Calculated properties

| Formula | Space group | Method | net spin moment [μB/atom] |
|---|---|---|---|
| lithium strontium europium fluoride (Li<sub>2</sub>SrEuF<sub>6</sub>) | #225 | DFT-r2SCAN | 0.70 |
| Na<sub>4</sub>TlI<sub>3</sub>Br<sub>2</sub> | #12 | r²SCAN+rVV10 | 0.00 |